Computed values

Calculations on a F dopant on a H site in Li4RhH4 (#87) (substituted fraction x = 1/16) with PBEsol yield a DOS near E_F (about ±0.4 eV) of 0.138 states/eV per atom. With PBE, we obtain for the (100) surface of Si2CN4 (Aea2) (5.5 Å film) (remark: doubtful: it includes the strain energy of another functional's geometry) a surface energy per unit area of 1.2 J/m². Calculations on a neutral B vacancy (site 2 of 2) in FeNiB2 (#119) (32-atom cell, chemical potentials of the pure elements) with r2SCAN (remark: doubtful: it includes the strain energy of another functional's geometry) yield a formation energy E_f of 0.5 eV. Calculations on NaLaZr2O6 (#121) with PBEsol yield a formation energy from the elements of -3.2 eV per atom. Calculations on ordered In0.5Ga0.5Se (110) (#123) (11.5 Å slab) with PET-MAD-S 1.6 (machine-learned potential) yield a surface energy per unit area of 0.3 J/m². Calculations on HfZr3Nb4N8 (#187) with PBEsol yield a DOS near E_F (about ±0.4 eV) of 0.371 states/eV per atom and an excess enthalpy over a mechanical mixture of P3m1 ZrNbN2 and P3m1 HfNbN2 of 0.260 meV per atom. With SevenNet-l3i5 (machine-learned potential), we obtain for Sc8Cu3AgAl4 (#221) a formation energy from the elements of -0.4 eV per atom. With PET-MAD-S 1.6 (machine-learned potential), we obtain for Cd3HgZn2Te6 (#1) a transverse sound velocity v_t of the polycrystalline aggregate of 1.647 km s⁻¹ and a Debye temperature derived from elastic moduli of 171.6 K. Calculations on SnGeSi4 (010) (#44) (H-terminated 8.0 Å slab) with PBE (remark: doubtful: it includes the strain energy of another functional's geometry) yield a γ (relative to bulk and molecular H2) of 0.187 J/m². With PBE, we obtain for a sheet of InBiSb4Se6Te3 (remark: doubtful) an electron affinity (EA) of 4.5 eV. Calculations on the (11-20) surface of wurtzite InN (P63mc) (7.2 Å film) with PBE+D3(BJ) (remark: doubtful: it includes the strain energy of another functional's geometry) yield a surface energy per unit area of 1.5 J/m². With r2SCAN, we obtain for a (10-10) film of ZrN (about 8 Å thick, with Ta for the outermost Zr) a WF of 3.9 eV. With PBEsol, we obtain for the (010) surface of Al4P2AsSb (Cm) (6.1 Å film) an IP of 5.3 eV. Calculations on the (11-20) surface of cadmium tin arsenide (CdSnAs2) (#166) (6.0 Å slab) with LDA (remark: doubtful: it includes the strain energy of another functional's geometry) yield a surface energy per unit area of 0.8 J/m². Calculations on the (010) surface of In2GaAlN4 (Cm) (8.4 Å film) with PBE yield a surface energy per unit area of 1.4 J/m². With rev-vdW-DF2, we obtain for a two-dimensional crystal of ordered Sn0.5Ge0.5Se (#26) (3L) (remark: doubtful) an IP of 5.0 eV. Calculations on a Ge dopant on an Al site in MnAl2Te4 (#121) (substituted fraction x = 1/8) with PBEsol (remark: doubtful) yield a total spin moment m_s of the cell of 0.009 μB and a largest atomic spin magnetic moment of 4.109 μB. Calculations on the (111) surface of AcH2 (Fm-3m) (16.9 Å film) with r2SCAN yield a surface energy per unit area of 0.6 J/m². With MACE-MPA-0+D3(BJ) (machine-learned potential), we obtain for HfSnSi2O8 (#44) a formation energy from the elements of -2.7 eV per atom. With r2SCAN, we obtain for TiHfCN (110) (#123) (6.7 Å slab) a DOS near E_F (about ±0.2 eV) of 0.253 states/eV per atom. Calculations on Hf2TiSiO8 (#119) with PBE yield a theoretical electronic band gap of 3.6 eV. With PBE, we obtain for the (010) surface of MnP-type PdSi (Pnma) (5.2 Å film) a surface energy per unit area of 1.2 J/m². With PBEsol, we obtain for NbWMo (010) (#42) (9.0 Å slab) a surface energy per unit area of 3.0 J/m². Calculations on PaPt3 (#194) with PBEsol yield a bulk modulus B_0 of 231 GPa.